## Gd1 In15 Se16 Te8 (Cm, no. 8)
r2SCAN+rVV10 results
density ρ: 5.06 g/cm^3
decomposition energy (negative if stable): 49 meV/atom
cohesive energy per atom: 3.32 eV per atom

## LaTa2Ru3 (P4/mmm)
DFT-r2SCAN results
bulk modulus B: 164 GPa

## Al2 Cd1 P4 Si1 (Cmc2₁, no. 36), neutral cadmium vacancy
DFT-r2SCAN results
ΔM_tot per vacancy: 1.47 μB

## ZrTa8S (P4/nmm)
DFT-r2SCAN results
V/N: 18.3 Å^3/atom

## ordered Mg₀.₅Zn₀.₅As (P2₁2₁2₁, no. 19)
r2SCAN+rVV10 results
net spin moment: 0.00 μB per atom

## Ti₂ZnBi₃ intermetallic (P4̄m2, no. 115)
DFT-r2SCAN results
V/N: 22.2 Å^3/atom

## sodium lanthanum silver telluride (Na₃La₄AgTe₈) (R3m, no. 160)
the study of doping limits (r2SCAN+rVV10, against HSE06's band edges) results
EF − EV at the p-type doping limit: 0.83 eV
CBM energy minus n-type Fermi-level pinning energy: 0.59 eV
lesser of the p-type doping limit above EV and the n-type doping limit below EC: 0.59 eV

## C1 N3 Ta4 (Fmm2, no. 42)
DFT-r2SCAN results
density ρ: 14.78 g/cm^3
decomposition energy (negative if stable): 100 meV/atom
cohesive energy per atom: 7.82 eV per atom
density of states at the Fermi energy: 0.44 per eV per atom

## barium bismuth scandium oxide (Ba₂₀Bi₃Sc₈O₂₈) (Pmmm, no. 47)
DFT-r2SCAN results
surface energy of the most stable facet and termination: 0.49 J/m2

## sodium nickel molybdenum oxide (Na₂Ni₂Mo₃O₁₂) (C2/c, no. 15)
r2SCAN+U results
ΔHf: -1.89 eV per atom

## As2 Mo1 Te2 (P3m1, no. 156)
optB86b-vdW results
ΔHf: -0.13 eV per atom

## Na1 S3 Si1 Sr3 (P1̄, no. 2)
DFT-r2SCAN results
bulk modulus B: 41 GPa

## O4 Si1 Ti1 (Cmmm, no. 65)
r2SCAN+rVV10 results
V/N: 9.0 Å^3/atom

## Bi1 Sb1 Se2 Te1 (R3m, no. 160)
r2SCAN+rVV10 results
V/N: 30.0 Å^3/atom

## K1 O6 Sb1 Sr3 (C2/c, no. 15)
DFT-r2SCAN results
calculated bandgap: 3.43 eV

## CeAg2O3 (C2/m), (100) surface
DFT-r2SCAN results
surface energy γ: 0.47 J/m2

## W₃Pd intermetallic (P4/nmm, no. 129), (0 0 1) slab
RPBE results
DFT (RPBE) adsorption energy for H*: -0.37 eV

## BaPtAl intermetallic (P4/nmm, no. 129)
DFT-r2SCAN results
calculated bandgap: 0.00 eV

## Na2Hf5N6 (R-3m)
DFT-HSE06 results
calculated bandgap: 0.00 eV

## tantalum tin carbide (Ta₅Sn₂C₄) (P3̄m1, no. 164), neutral tin vacancy, Sn-rich
DFT-r2SCAN results
formation energy: 0.54 eV

## thallium copper oxide (TlCu₃O₂) (P3̄m1, no. 164)
r2SCAN+rVV10 results
net spin moment: 0.00 μB per atom

## GdNb2O6 (P-1)
r2SCAN+rVV10 results
calculated bandgap: 0.52 eV

## Lu2 S2 Se1 (C2/c, no. 15)
a fit to the RPA's screening (on r2SCAN's bands) results
range-separation parameter of the model dielectric function: 1.29 Å⁻¹

## lithium scandium telluride (LiScTe₂) (P3̄m1, no. 164)
DFT-r2SCAN results
net spin moment: 0.00 μB per atom